## NiPdSi4 in P4/mmm
OFR2 results
calculated band gap Eg: 0.00 eV

## Na2InGaH4 in Amm2, [001] axis strained by +2.4%, remaining dimensions unchanged
DFT (PBEsol) results
calculated band gap Eg: 0.82 eV

## BaPtInSn2 in Imm2, -1.6% (001) biaxial strain
r2SCAN meta-GGA results
calculated band gap Eg: 0.00 eV

## Cs2KMoCl6 in Fm-3m
HSE06 hybrid DFT results
calculated band gap Eg: 3.63 eV